DFT results

r2SCAN meta-GGA run on Nb3AlC2 (space group P6_3/mmc, hexagonal) finished: total magnetic moment per atom = 0.0 μB per atom
HSEsol run on KAuTe2 (space group C2/m, monoclinic) finished: calculated bandgap = 1.1 eV
PBE+U run on MnVO3 (space group Cmcm) finished: largest atomic magnetic moment = 4.05 Bohr magnetons, saturation magnetisation μ_0M_s = 0.91 T, E(lowest non-FM order) − E(FM) = 1 meV per magnetic atom
r2SCAN meta-GGA run on LiLuSi2N4 (space group I-4, tetragonal) finished: total magnetic moment per atom = 0.0 μB per atom
r2SCAN meta-GGA run on Sc5Co2In4 (space group Pbam, orthorhombic) (remark: the magnetic order is undecided) finished: largest atomic magnetic moment = 1.04 Bohr magnetons, saturation magnetisation μ_0M_s = 0.00 T, spin polarization ratio at the Fermi energy (absolute value) = 0.0 %, E(lowest non-FM order) − E(FM) = -10 meV per magnetic atom
r²SCAN+U+rVV10 run on KMnO2 (space group Cmc2_1, orthorhombic) finished: calculated density = 4.06 g/cm3, formation energy ΔEcp relative to the most competing phases = 35 meV per atom
GGA-PBE run on Rb2BeF4 (space group P-3m1, trigonal) finished: calculated bandgap = 5.9 eV
GGA-PBE run on HfTaRh2 (space group P4/mmm, tetragonal) finished: cell volume per atom = 17 A^3/atom
r²SCAN+U+rVV10 run on MnTcBr6 (space group P312) finished: total magnetic moment per atom = 0.0 μB per atom
RPBE run on antiperovskite CoNi3N, compare: elements finished: RPBE equilibrium volume = 10.78 A^3/atom, formation energy computed using the RPBE functional = 0.216 eV/atom, largest atomic magnetic moment calculated with the RPBE functional = 2.03 Bohr magnetons
r²SCAN+rVV10 run on MgCr2O2Cl4 (space group P2_1/c, monoclinic) finished: calculated density = 2.98 g/cm3, formation energy ΔEcp relative to the most competing phases = 31 meV per atom, cohesion energy = 4.36 eV/atom
PBE+U run on Sr2NiIrO6 (space group C2/m, monoclinic) finished: heat of formation = -2.0 eV/atom
r²SCAN+rVV10 run on GeAs2Te4 (space group R-3m, rhombohedral) finished: cell volume per atom = 26 A^3/atom
GGA-PBEsol run on Eu2NBr (space group P63/mmc) finished: Hubbard-I promotion energy of an f electron into empty conduction states = 0.6 eV
r2SCAN meta-GGA run on V(HF2)F2 (space group C2/m, monoclinic) finished: cell volume per atom = 13 A^3/atom
r²SCAN+rVV10 run on Rb2MgBr4 (space group I4/mmm, tetragonal) finished: cell volume per atom = 33 A^3/atom
DD-r²SCANH with spin-orbit coupling run on NaGaBr2Cl2 (space group Cmcm, orthorhombic) finished: calculated bandgap = 6.2 eV
HSE06 hybrid DFT run on ArTl2PdF6 (space group I4/mmm, tetragonal) finished: calculated minimum direct band gap = 3.32 eV
r2SCAN meta-GGA run on CuFeCr4Se8 (space group F-43m, cubic) finished: total magnetic moment per atom = 0.5 μB per atom
r2SCAN meta-GGA run on Y3VBe2B12 (space group Pbam, orthorhombic) finished: total magnetic moment per atom = 0.0 μB per atom
r²SCAN+U+rVV10 run on Mn7Cl12 (space group R-3m, rhombohedral) (remark: the magnetic order is undecided) finished: total magnetic moment per atom = 1.3 μB per atom
r2SCAN meta-GGA run on Fe2O3 (space group Cm, monoclinic) finished: calculated bandgap = 0.7 eV [measured: Fe2O3 (α): band gap = 2.2 eV (300 K, indirect)]
r²SCAN+D4 run on GeH4 (space group I4/mmm, tetragonal) finished: calculated density = 2.78 g/cm3, formation energy ΔEcp relative to the most competing phases = 374 meV per atom
r2SCAN meta-GGA run on Na3InThO5 (space group Cm, monoclinic) finished: calculated density = 6.02 g/cm3, formation energy ΔEcp relative to the most competing phases = 67 meV per atom, cohesion energy = 4.96 eV/atom